{"formula": "Mg_Hf point defect close to the interface of amorphous HfO2 on amorphous SiO2", "case": "0.2 Å deep in the a-SiO2 layer measured from interface 2, bonded to 7 O", "xc": "TASK", "remark": "one site in one model; a metastable level in HSE06; includes a wider rearrangement of the stack; involves a charge at which the stack's own anions bond to each other; not converged with the cell's size; the same calculation in HSE06 missed its lab check", "transition level above valence band of amorphous HfO2 (0/-1) [eV]": 0.87}
{"formula": "Hf_Al point defect close to the interface of amorphous HfO2 on amorphous Al2O3", "case": "0.4 Å deep in the a-Al2O3 layer measured from interface 1, bonded to 5 O", "xc": "HISS", "remark": "one site in one model; not converged with the cell's size; the same calculation in HSE06 missed its lab check", "transition level above valence band of amorphous HfO2 (+1/0) [eV]": 5.04, "transition level above valence band of amorphous HfO2 (0/-1) [eV]": 5.15}